DFT results

monoclinic HfO2 (P21/c, monoclinic), W_Hf-Sr_Hf, charge +1, spin 1/2, about C1 symmetry, nucleus: Hf with 7 O at 2.04 to 2.27 Å, 3.89 Å from the atom with the most spin by r²SCAN on HSE06 geometries (remark: this charge is never the stable one) => Voronoi spin population of the atom 0.005 electrons
zinc-blende SiC, Mo_Si, 3C polytype, charge 0, spin 1, about Td symmetry, nucleus: Si with 4 C at 1.87 to 1.89 Å, 3.12 Å from the atom with the most spin, mean of 12 alike by r²SCAN on HSE06 geometries => Voronoi spin population of the atom 0.020 electrons
rutile SnO2 (P42/mnm), Cr on Sn's site, charge 0, spin 1, about D2h symmetry, nucleus: Sn with 6 O at 2.05 to 2.11 Å, 3.68 Å from the atom with the most spin, mean of 4 alike by PBEsol on HSE06 geometries => Voronoi spin population of the atom 0.003 electrons
Ge, Si_Ge-N_Ge, at the measured lattice, charge 0, spin 1/2, about Cs symmetry, nucleus: Si with 1 N at 1.80 Å and 3 Ge at 2.42 to 2.50 Å, part of the defect, 3.8 Å from the atom with the most spin by PBEsol on HSE06 geometries => Voronoi spin population of the atom 0.017 electrons
monoclinic ZrO2 (P21/c), Ca on Zr's site next to F on O's site, charge 0, spin 1/2, on the O site with 3 Zr at a mean 2.09 Å, about C1 symmetry, nucleus: Zr with 7 O at 2.05 to 2.30 Å, 4.03 Å from the atom with the most spin by DD-PBE0 on HSE06 geometries (remark: this charge is never the stable one) => Voronoi spin population of the atom 0.007 electrons
zinc-blende GaAs (F-43m), Ga on As's site next to Zn on Ga's site, charge 0, spin 1/2, about Cs symmetry, nucleus: Ga with 3 Ga at 2.40 to 2.50 Å, part of the defect and with the most spin by DD-PBE0 on HSE06 geometries (remark: probably depends on the cell's size) => Voronoi spin population of the atom 0.197 electrons
AlN, Y_Al-Si_Al, charge 0, spin 1/2, about C1 symmetry, nucleus: Y with 5 N at 2.15 to 2.92 Å, part of the defect, 2.96 Å from the atom with the most spin by DD-PBE0 on HSE06 geometries => Voronoi spin population of the atom 0.188 electrons
corundum (Al2O3), Mo_Al, charge +1, spin 1, about C1 symmetry, nucleus: Mo with 6 O at 1.94 to 2.05 Å, part of the defect and with the most spin by PBEsol on HSE06 geometries => Voronoi spin population of the atom 1.498 electrons